{"formula": "tetragonal SnPbBa2O6", "sg": "P4/mmm, tetragonal", "case": "+0.5% uniaxial strain along [110]", "xc": "DFT-r2SCAN", "avg. transverse strain εT [%]": -0.112}
{"formula": "trigonal AlIn3P3As", "sg": "P3m1, trigonal", "case": "-0.75% uniaxial strain along [0001]", "xc": "DFT-r2SCAN", "avg. transverse strain εT [%]": 0.160}